DFT results

Crystal & Symmetry & Method & Result \\
\hline
Mn$_2$Sc$_2$S$_5$ (manganese scandium sulfide) & P2$_1$ & r2SCAN+rVV10 & theoretical density 3.50 g/cm^3; formation energy ΔE$_{cp}$ relative to the most competing phases 62 meV atom⁻¹; energy of cohesion 5.08 eV atom⁻¹ \\
Ti6NbGa & Amm2 & GGA-PBEsol & theoretical density 5.70 g/cm^3; formation energy ΔE$_{cp}$ relative to the most competing phases 78 meV atom⁻¹; density of states at the Fermi level 1.11 per eV per atom \\
Ti5B4S3 & P-6m2 & GGA-PBEsol & theoretical density 4.69 g/cm^3; formation energy ΔE$_{cp}$ relative to the most competing phases 18 meV atom⁻¹; density of states at the Fermi level 0.20 per eV per atom \\
Ni2MoS5 & P3m1 & r2SCAN+rVV10 & theoretical density 4.79 g/cm^3; formation energy ΔE$_{cp}$ relative to the most competing phases 88 meV atom⁻¹; energy of cohesion 4.49 eV atom⁻¹; density of states at the Fermi level 0.32 per eV per atom \\